r²SCAN+rVV10 run on rubidium potassium platinum carbide RbK3Pt2C4 (space group P21/m) finished: net magnetization = 0.00 μ_B/atom
DFT (PBE) run on zirconium nitride bromide (space group R-3m) finished: net magnetization = 0.00 μ_B/atom
DFT (r2SCAN) run on MgPdP (space group Pnma) finished: net magnetization = 0.00 μ_B/atom
r²SCAN+rVV10 run on rubidium gallium molybdenum iodide RbGaMoI7 (space group Cmc21) finished: net magnetization = 0.00 μ_B/atom
DFT (r2SCAN) run on strontium nickel carbide SrNiC2 (space group Amm2) finished: net magnetization = 0.00 μ_B/atom
DFT (r2SCAN) run on lutetium copper oxide LuCuO2 (space group R-3m) finished: net magnetization = 0.00 μ_B/atom
r²SCAN+rVV10 run on Li5NSe (space group P-6m2) finished: net magnetization = 0.00 μ_B/atom
DFT (r2SCAN) run on RbCr2NS2 (space group P4/mmm) finished: net magnetization = 0.00 μ_B/atom
DFT (PBE) run on La2HfN2S2 (space group I4/mmm) finished: net magnetization = 0.00 μ_B/atom
DFT (r2SCAN) run on tantalum sulfide Ta3S2 (space group Aem2) finished: net magnetization = 0.00 μ_B/atom
r²SCAN+rVV10 run on BaNiC2 (space group Amm2) finished: net magnetization = 0.00 μ_B/atom
r²SCAN+U run on ThO2 (space group Fm-3m) finished: net magnetization = 0.00 μ_B/atom
DFT (r2SCAN) run on copper beryllium fluoride CuBe2F6 (space group C2/m) (remark: the magnetic order is undecided) finished: net magnetization = 0.11 μ_B/atom
DFT (r2SCAN) run on palladium iridium antimonide Pd2IrSb (space group Fm-3m) finished: net magnetization = 0.00 μ_B/atom
DFT (r2SCAN) run on Nb-Fe-Al compound NbFe3Al6 (space group P4mm) finished: net magnetization = 0.00 μ_B/atom
r²SCAN+rVV10 run on SrMg2Bi2 (space group P-3m1) finished: net magnetization = 0.00 μ_B/atom
DFT (PBE) run on orthorhombic SrTcO3 finished: net magnetization = 0.00 μ_B/atom
DFT (PBE) run on palladium thallium boride Pd6Tl2B (space group Fm-3m) finished: net magnetization = 0.00 μ_B/atom
PBE+D3 run on CH4O2Se (space group P-1) finished: net magnetization = 0.00 μ_B/atom
DFT (r2SCAN) run on 3R-copper scandium oxide finished: net magnetization = 0.00 μ_B/atom
DFT (r2SCAN) run on hafnium iron silicide HfFeSi (space group P-62m) finished: net magnetization = 0.00 μ_B/atom
DFT (r2SCAN) run on Cu3Ga4AlO12 (space group Cm) finished: net magnetization = 0.00 μ_B/atom
r²SCAN+D4 run on N3S4Br (space group P21/m) finished: net magnetization = 0.00 μ_B/atom
DFT (r2SCAN) run on strontium lead nitride Sr3PbN (space group Pm-3m) finished: net magnetization = 0.00 μ_B/atom